[r2SCAN] Ba4Pd5PtP6 (Immm): net spin moment = 0.00 μB per atom
[r2SCAN] NNi₂Sc₆(0 1 1) slab (P2₁/c), no spin: work function φ = 3.72 eV
[HSE06] K2MgSiTe4 (I-42m): ΔEf = -0.84 eV per atom
[r2SCAN] B₄TaV (P6/mmm): density ρ = 8.97 g/cm3, decomposition energy (negative if stable) = 35 meV/atom, cohesive energy (E_coh) = 6.96 eV per atom, DOS at EF = 0.36 per eV per atom
[r²SCAN+U] CaCu3Ti4O12 (Im-3): net spin moment = 0.00 μB per atom
[r2SCAN] Ni₂PdSi (Cmcm): r2SCAN electron-phonon resistivity at 300 K in the lowest-resistivity direction, including any SOC correction = 9.54 μΩ cm
[r2SCAN] Ba₂PdSn₆(0 0 1) slab (Amm2): γ_surf = 0.51 J/m²
[r²SCAN+rVV10] As₂CdInRb (P3m1), no spin: modulus of rigidity = 22 GPa, Young's modulus of elasticity = 54.9 GPa
[strained cells' stresses (r²SCAN+rVV10)] In₂P₄Sr₃ (Pnnm), temperature: 600, bands: hse06, carriers: electrons, doping: 19: longitudinal elastic constant supplied to AMSET = 92 GPa
[HSE06] inverse spinel O₄SnZn₂ (Imma): κ_lat (a axis, 300 K, HSE06 BTE) = 10.98 W/(m·K), b-axis lattice thermal conductivity at 300 K (HSE06, phonon BTE) = 14.43 W/(m·K), c-axis lattice thermal conductivity at 300 K from the Boltzmann transport equation with HSE06 = 10.83 W/(m·K), phonon mean free path at 50% cumulative lattice thermal conductivity at 300 K (BTE, HSE06) = 128.8 nm, HSE06-BTE average κ_lat at 300 K with no isotope scattering = 12.29 W/(m·K), 4ph share of the total scattering rate of heat-carrying phonons at 300 K (HSE06 phonon BTE) = 6.9 %
[r²SCAN+rVV10] BiInO₂(1 0 1) slab (P2₁/m) (remark: perhaps lowered by a distortion): γ_surf = 0.76 J/m²
[r2SCAN] Fe₇Rh (Im-3m): maximum local moment m_max = 2.95 μ_B, magnetisation μ0M = 2.40 T, spin polarization ratio at the Fermi energy (absolute value) = 69 %, lowest energy among non-FM spin configurations, referenced to FM = 176 meV per magnetic atom
[Boltzmann equation in r²SCAN+rVV10] O₂PbSr (P2₁/m): relative coherence contribution to the lattice thermal conductivity at 300 K (BTE, r2SCAN) = 3.78 %, max/min LTC anisotropy at 300 K (DFT-r2SCAN + BTE) = 7.42, lattice thermal conductivity along the least conductive direction at 300 K (dispersion-corrected r2SCAN) = 1.15 W/(m·K), average frequency-normalised phonon broadening at 300 K from r2SCAN including dispersion interactions = 3.0 %, average lattice thermal conductivity at 300 K from the Boltzmann transport equation with r2SCAN = 4.51 W/(m·K)
[r²SCANh] Na₂O₄Os (P-62m): high-frequency dielectric constant = 4.05, lowest zone-center optical phonon frequency = -138 cm-1, highest Γ-point phonon frequency including LO–TO splitting = 888 cm-1
[r2SCAN] fluorite-type PtSn2 (Fm-3m): density ρ = 10.56 g/cm3, decomposition energy (negative if stable) = -12 meV/atom, cohesive energy (E_coh) = 4.51 eV per atom, DOS at EF = 0.30 per eV per atom
[r2SCAN] CoV₃(1 0 0) slab (Pm-3n), no spin: γ_surf = 3.20 J/m²
[r²SCAN+U] O₃TiTl₂ (Pnma): bulk modulus K = 25 GPa
[HSE06] alpha-Na₂O₃Pt: calculated energy gap = 3.21 eV
[r²SCAN+rVV10] MgCdZn2Se4 (I-42m): average volume per atom = 24.7 Å³/atom
[r2SCAN] In₃Se₄ (R-3m): average volume per atom = 26.1 Å³/atom
[r2SCAN] MgPd₂ (Pnma): density ρ = 8.60 g/cm3, decomposition energy (negative if stable) = -13 meV/atom, cohesive energy (E_coh) = 3.89 eV per atom, DOS at EF = 0.20 per eV per atom
[r²SCAN+rVV10] Hf2InP (P63/mmc): ΔEf = -0.88 eV per atom
[r²SCAN+rVV10] S₃Sb₂(0001) slab (R-3m): γ_surf = 0.15 J/m²
[r2SCAN] Al₂Ge₂O₇ (C2/c): density ρ = 4.10 g/cm3, decomposition energy (negative if stable) = 28 meV/atom, cohesive energy (E_coh) = 5.64 eV per atom
[HSE06] β-CrPO4 (Cmcm) (remark: without scattering by spins): κ_lat (a axis, 300 K, HSE06 BTE) = 36.46 W/(m·K), b-axis lattice thermal conductivity at 300 K (HSE06, phonon BTE) = 28.56 W/(m·K), c-axis lattice thermal conductivity at 300 K from the Boltzmann transport equation with HSE06 = 27.22 W/(m·K), HSE06-BTE average κ_lat at 300 K with no isotope scattering = 30.96 W/(m·K), HSE06 BTE lattice thermal conductivity κL in the best-conducting direction at 300 K = 36.46 W/(m·K)
[Boltzmann equation in r²SCAN+U+rVV10] O₃SiTi (C2/m) (remark: without scattering by spins): r2SCAN+U BTE phonon thermal conductivity κph in the direction of poorest heat conduction at 300 K = 18.80 W/(m·K), lattice thermal conductivity anisotropy κ_max/κ_min at 300 K (r2SCAN+U, BTE) = 1.25, r2SCAN+U BTE lattice thermal conductivity κ_lat at 300 K, averaged over x, y and z = 21.07 W/(m·K)
[r²SCAN+DMFT at 600 K with no U on the anions] MgVO3 (Cmcm): DMFT reflectance at 633 nm = 11 %
[r2SCAN] BiOSc₂(0 0 1) slab (P4/nmm): γ_surf = 0.53 J/m²
[r2SCAN] CrW₇ (R-3m): bulk modulus K = 311 GPa
[r²SCAN+rVV10] MgS₂Zn (P-4m2): density ρ = 3.06 g/cm3, decomposition energy (negative if stable) = 44 meV/atom, cohesive energy (E_coh) = 3.70 eV per atom
[r²SCAN, from the optical spectrum] CoFe₇ (Im-3m): plasma frequency of the Drude term = 6.22 eV
[r2SCAN] Ta2Mo (P4/nmm): calculated energy gap = 0.00 eV